Within DFT-LDA, SnGe7Si4 [P3m1] (+3% biaxial strain in the (0001) plane) is found to have a mean atomic volume of 23.0 Å³/atom.

Within GLLB-SC, Ga2AlAs3 [Imm2] (+1.5% biaxial strain in the (001) plane, other dimensions held) is found to have a calculated VBM–CBM gap of 1.38 eV.

rhombohedral ordered CdS₀.₆Se₀.₄ [No. 160] was studied in DFT (PBE), where its m_e* equals 0.09 mₑ.

MgZn4O5 [P3m1] (+2% uniaxial strain along [1-100]) was studied in rigid-ion Morse (force field), where its energy difference ΔE with respect to the unstrained lattice equals 1.449 meV/atom and its σ (uniaxial, tension positive) equals 2.014 GPa.